- MgAgInGa (Cm): GGA-PBEsol lowest zone-centre optic mode frequency (negative when imaginary) 85.53 1/cm, electron-phonon coupling parameter 0.474, electronic mean free path ℓ at 300 K 11.34 nm
- Zr₂Ir₃Cd₂ (R3̄m), uniaxially strained by +2.4% along [11̄00], zero transverse strain: r2SCAN+SOC mean density of states in a window of roughly ±0.2 eV centred on E_F 0.468 states/eV per atom
- TiRhNiCu (Pmmm): r2SCAN meta-GGA V/N 12.6 Å^3/atom
- Ca₂CdI₆ (P3̄1m): DFT-LDA static dielectric constant 7.7
- HgIn₄Sb₄S (R3m): SevenNet-0+D3(BJ) (machine-learned potential) elastic stiffness c44 6.52 GPa, Poisson's ratio (Voigt–Reuss–Hill average) 0.402, aggregate compressional wave velocity V_P 2.973 km s⁻¹, shear sound speed (polycrystalline) 1.204 km s⁻¹, θ_D from elastic constants 126.0 K
- Pd₂Zn₃ (P3̄m1): HSE03 calculated band gap 0.00 eV
- Rb₂TlAsO₄ (Imm2): HSE06+BSE lowest direct exciton binding energy 1.025 eV, photon energy of the first optically allowed exciton resonance 3.891 eV, refractive index at 589 nm including excitonic effects 2.000
- CuF₃ (R3̄c): DFT-LDA V/N 10.8 Å^3/atom
- MgMoIr₂ (P4/mmm): r2SCAN meta-GGA mean density of states in a window of roughly ±0.2 eV centred on E_F 0.542 states/eV per atom, avg. Fermi velocity v_F 6.174 10⁵ m/s, free-carrier plasma energy averaged over all directions 6.810 eV, ω_p (basal plane) 6.639 eV, ħω_p,c 7.139 eV, direction-averaged resistivity scaling figure of merit (ρ_0λ) 7.916 10⁻¹⁶ Ω m²
- Na₃TeF (Pm3̄m), [111] axis strained uniaxially by +3.6%: SCAN0 calculated E_g (direct) 4.419 eV
- Ba3B2Hf3O12 (P-62m): r2SCAN meta-GGA crystallographic density D_x 6.758 g/cm³, average nearest-neighbor distance ⟨d_NN⟩ 1.875 Å, lattice parameter a 9.019 Å, lattice constant c 4.049 Å, mean Hf-site bond distance (CN = 6) 2.086 Å
- Mg₂ScWO₆ (R3): GGA-PBEsol elastic stiffness c33 260.5 GPa, elastic stiffness c44 83.38 GPa, Poisson's ratio (Voigt–Reuss–Hill average) 0.293, aggregate compressional wave velocity V_P 6.984 km s⁻¹, shear sound speed (polycrystalline) 3.780 km s⁻¹, θ_D from elastic constants 567.2 K
- rhombohedral Al4C3 (R-3m), -0.5% uniaxial strain along [1-100]: r2SCAN meta-GGA lowest zone-centre optic mode frequency (negative when imaginary) 179.0 1/cm, lattice thermal conductivity (κ_xx + κ_yy + κ_zz)/3 at 300 K 29.51 W/mK, 300 K lattice thermal conductivity (LTC) transverse to the c axis 30.28 W/mK, κ_ph ∥ c at 300 K 27.97 W/mK, lattice thermal conductivity (κ_xx + κ_yy + κ_zz)/3 at 300 K with one isotope per element 29.56 W/mK
- Ag₂TeF₆ (R3̄): TM (remark: doubtful: it includes the strain energy of another functional's geometry) E_f -1.59 eV per atom
- HfPbSe3Te (P3m1), +2.4% biaxial strain in the (0001) plane, other dimensions held: HSE06+D3(BJ) mean density of states in a window of roughly ±0.2 eV centred on E_F 0.086 states/eV per atom, strain energy per atom 11.35 meV atom⁻¹, mean in-plane normal stress in the tension-positive convention 2.725 GPa
- Mn₂CoSn (F4̄3m), (111) in-plane biaxial strain of -1%: MACE-MPA-0 (machine-learned potential) (remark: without LO-TO splitting) top zone-centre optical mode 217 1/cm